Simulation summary

With HSEsol+SOC, we obtain for a neutral Zr-site vacancy (site 2 of 3) in ZrTaC₂ (zirconium tantalum carbide) (space group P3m1, no. 156) (calculated in a cell of 36 atoms) a N(E) within ~0.4 eV of E_F of 0.223 states/eV per atom.
With PET-OMAD-S (machine-learned potential), we obtain for the (11-20) surface of HgZn3Se4 (space group P3m1) (10.1 Å film) an E_surf of 0.25 J/m^2.
With HSE06, we obtain for a neutral C interstitial in FeIrB (iron iridium boride) (space group Fdd2, no. 43) (calculated in a cell of 24 atoms) a N(E) within ~0.4 eV of E_F of 0.234 states/eV per atom, a spin polarisation in the vicinity of the Fermi level of -19.77 %, a M_tot per cell of 22.65 Bohr magnetons and a max. atomic spin moment m_s of 3.221 Bohr magnetons.
With HSE06, we obtain for Pu₂Ir₃Rh₃B₄ (plutonium iridium rhodium boride) (space group P6/mmm, no. 191) a N(E) within ~0.4 eV of E_F of 0.252 states/eV per atom, a spin polarisation in the vicinity of the Fermi level of 31.85 % and a max. atomic spin moment m_s of 4.969 Bohr magnetons.
With PBEsol+DMFT, we obtain for the Hf-Co-Ga compound Hf₂Co₄Ga₃ (space group C2/m, no. 12) a max. long-lived d moment (PM state) of 0.464 Bohr magnetons, a largest instantaneous d-shell moment m_inst of 1.456 Bohr magnetons and a quasiparticle mass enhancement 1/Z of 1.754.
With PBEsol, we obtain for a neutral Mn-site vacancy in a sheet of Ca₂MnI₆ (calcium manganese iodide) (calculated in a cell of 36 atoms) a computed widest gap in the density of states around E_F of 1.269 eV and a computed E_gap (HOMO-LUMO) of 0.000 eV.
With PBEsol, we obtain for the (100) facet of Ir-Cu compound Ir₈Cu (space group I4/mmm, no. 139) (film thickness 12.1 Å) an E_surf of 3.32 J/m^2.
With HSE06, we obtain for the (110) facet of Mg-Rh-Al compound MgRh₂Al (space group P4/mmm, no. 123) (film thickness 4.2 Å) (remark: doubtful: it includes the strain energy of another functional's geometry) an E_surf of 2.01 J/m^2.
Calculations on the (0001) facet of Ca-Pd-Au compound CaPd₃Au₂ (space group R-3m, no. 166) (film thickness 21.0 Å) with AM05 (remark: doubtful: it includes the strain energy of another functional's geometry) yield an E_surf of 1.19 J/m^2.
With r²SCAN, we obtain for Pb incorporated on the Ta sublattice in C15 TaV₂ (1/8 substitution) (remark: doubtful) a substitution energy E_sub of 1.36 eV.
With r²SCAN, we obtain for the (100) facet of MgCdZn₃Te₅ (magnesium cadmium zinc telluride) (space group Imm2, no. 44) (film thickness 8.8 Å) an electron affinity (EA) of 3.33 eV.
With PBEsol, we obtain for Pt incorporated on the Sn sublattice in D019 Fe₃Sn (1/6 substitution) (remark: doubtful) a M_tot per cell of 39.01 Bohr magnetons.
With r²SCAN, we obtain for Rb₂CdCl₂Br₂ (space group I4/mmm, no. 139) a computed energy gap of 3.45 eV.
Calculations on the (010) facet of CoNiB (cobalt nickel boride) (space group Fdd2, no. 43) (film thickness 6.9 Å) with LDA yield an E_vac − E_F of 5.60 eV.
With HSE03, we obtain for a (11-20)-oriented InGa₂BAs₄ surface (space group R3m, no. 160) (film thickness 7.8 Å) an ionization potential (IP) of 5.15 eV.
With PET-OMat-S (machine-learned potential), we obtain for Zr₃N₂ (zirconium nitride) (space group Immm, no. 71) a cell volume per atom of 14.7 Å3/atom.